r2SCAN with HSE06's shift gives amorphous Si68Ca16P16 oxide (remark: a learned potential made the glass) a calculated optical band gap (Tauc) of 7.14 eV and a n at 633 nm of 1.490.

r2SCAN with HSE06's shift predicts that amorphous Si58P16Ti15B11 oxide (remark: a learned potential made the glass) has a calculated optical band gap (Tauc) of 4.78 eV and a n at 633 nm of 1.574.

r2SCAN with HSE06's shift predicts that Si0.7B0.3O1.3N0.367 glass (remark: a learned potential made the glass) has a calculated optical band gap (Tauc) of 5.56 eV and a n at 633 nm of 1.573.

r2SCAN with HSE06's shift gives non-crystalline Si₀.₅₄Ca₀.₂Mg₀.₁₆B₀.₁OxNy (N/(N+O) = 0.28) (remark: a learned potential made the glass) a calculated optical band gap (Tauc) of 5.52 eV and a n at 633 nm of 1.727.

r2SCAN with HSE06's shift gives amorphous As27In8Se65 (remark: a learned potential made the glass; this method failed a lab check: Tauc gap, between like materials) a calculated optical band gap (Tauc) of 1.53 eV.

r2SCAN with HSE06's shift predicts that Ge26Sb36Te38 glass (at.%) (remark: a learned potential made the glass; this method failed a lab check: Tauc gap, between like materials) has a calculated optical band gap (Tauc) of 0.315 eV.

r2SCAN with HSE06's shift predicts that Ga14Sb25Te61 glass (at.%) (remark: a learned potential made the glass; this method failed a lab check: Tauc gap, between like materials) has a calculated optical band gap (Tauc) of 0.872 eV.

r2SCAN with HSE06's shift predicts that amorphous Hf81La19 oxide (remark: a learned potential made the glass) has a calculated optical band gap (Tauc) of 5.55 eV and a n at 633 nm of 2.078.

r2SCAN with HSE06's shift predicts that Ge23Te27Se50 glass (at.%) (remark: a learned potential made the glass; this method failed a lab check: Tauc gap, between like materials) has a calculated optical band gap (Tauc) of 1.21 eV.

r2SCAN with HSE06's shift gives (Al2O3)0.316(CaO)0.395(SiO2)0.289 glass (remark: a learned potential made the glass) a calculated optical band gap (Tauc) of 5.90 eV and a n at 633 nm of 1.648.

r2SCAN with HSE06's shift gives (GeO2)0.872(SiO2)0.103(La2O3)0.026 glass (remark: a learned potential made the glass) a calculated optical band gap (Tauc) of 4.94 eV and a n at 633 nm of 1.676.

r2SCAN with HSE06's shift gives (Ta2O5)0.588(Ga2O3)0.167(BaO)0.246 glass (remark: a learned potential made the glass) a calculated optical band gap (Tauc) of 4.82 eV and a n at 633 nm of 2.025.

r2SCAN with HSE06's shift gives As7P13Se80 glass (at.%) (remark: a learned potential made the glass; this method failed a lab check: Tauc gap, between like materials) a calculated optical band gap (Tauc) of 1.57 eV.

r2SCAN with HSE06's shift predicts that (Al2O3)0.488(MgO)0.272(B2O3)0.112(SiO2)0.128 glass (remark: a learned potential made the glass) has a calculated optical band gap (Tauc) of 5.65 eV and a n at 633 nm of 1.626.

r2SCAN with HSE06's shift predicts that Ge28Se72 glass (at.%) (remark: a learned potential made the glass; this method failed a lab check: Tauc gap, between like materials) has a calculated optical band gap (Tauc) of 1.76 eV.

r2SCAN with HSE06's shift gives (Al2O3)0.504(HfO2)0.271(SiO2)0.226 glass (remark: a learned potential made the glass) a calculated optical band gap (Tauc) of 5.99 eV and a n at 633 nm of 1.739.